* ordered Sn₀.₅Ge₀.₁Si₀.₄ (#44): DFT-LDA V/N 26.0 Å³ per atom
* In4P3Sb (R3m): optPBE-vdW calculated Eg 0.00 eV
* MgHg3Zn2S2Se4 (P1): DFT (PBEsol) (remark: doubtful: the gap is so narrow that the bands may be inverted) electron effective mass m* 0.04 mₑ
* TaAgInSn (#47): PET-OMAD-S (machine-learned potential) V/N 19.2 Å³ per atom
* In₂AlNAs₂ (#156): rSCAN V/N 21.8 Å³ per atom
* Ba₂SrMg₂As₄ (#12): DFT (PBEsol) (remark: without LO-TO splitting) highest optical phonon frequency at Γ 276 cm^-1
* NbCdI₄ (#12): r2SCAN+D3(BJ) (remark: without LO-TO splitting) highest optical phonon frequency at Γ 207 cm^-1
* BaAlGaSe4 (Ama2), +3% uniaxial strain along [001]: r2SCAN meta-GGA V/N 29.8 Å³ per atom
* SrZnGaGe₂ (#119): HSE06 hybrid DFT (remark: without LO-TO splitting) highest optical phonon frequency at Γ 224 cm^-1
* Sn₅GeSi₃C (#8), -1.5% (001) biaxial strain: DFT (PBEsol) density of electronic states g(E) within roughly 0.2 eV on either side of the Fermi level 0.068 states/eV per atom, strain-induced change in total energy 4.014 meV per atom, average in-plane stress (σxx + σyy)/2 (tensile > 0) -1.752 GPa
* ordered K₂Si₀.₅Ge₀.₅Sb₂ (#23): SCAN+rVV10 calculated direct gap Eg,dir 0.515 eV
* YNbSn (#129): LAK (remark: doubtful: it includes the strain energy of another functional's geometry) heat of formation -0.45 eV/atom
* ordered Hf₀.₅Zr₀.₅Pd₂ (#216): HSE06 hybrid DFT (remark: doubtful: it includes the strain energy of another functional's geometry) heat of formation -0.57 eV/atom
* ScZrZn₆ (#187): HSE06 hybrid DFT (remark: doubtful: it includes the strain energy of another functional's geometry) heat of formation -0.29 eV/atom
* PbCdSSe (#12): r2SCAN meta-GGA hole effective mass mh* harmonically averaged over directions 0.521 mₑ
* ordered InSb₀.₇₅P₀.₂₅ (#8), +1% [001] uniaxial strain: r2SCAN meta-GGA calculated Eg 0.00 eV
* Rb2CrF4 (I4/mmm): DFT (PBEsol) total magnetic moment per atom 0.57 μB/atom
* IrPt₂Cu (#47): PET-OMat-S (machine-learned potential) (remark: without LO-TO splitting) highest optical phonon frequency at Γ 197 cm^-1
* W₇Ru (#12): AM05 (remark: doubtful: it includes the strain energy of another functional's geometry) heat of formation 0.10 eV/atom
* copper antimony ditelluride (#62): vdW-DF2 (remark: doubtful: it includes the strain energy of another functional's geometry) heat of formation -0.01 eV/atom
* RhAg₂CuAl₄ (#156): r2SCAN meta-GGA (remark: without LO-TO splitting) highest optical phonon frequency at Γ 358 cm^-1
* CuGeNO (#26): DFT (PBEsol) (remark: doubtful) static dielectric constant 9.0
* C54 TiGe2 (Fddd): DFT (PBEsol) (remark: without LO-TO splitting) highest optical phonon frequency at Γ 313 cm^-1
* Sr₂CdSb₂ (#36), +0.5% [001] uniaxial strain: PET-MAD-S 1.6 (machine-learned potential) lowest ω_opt(Γ) (< 0 if imaginary) 50.25 cm^-1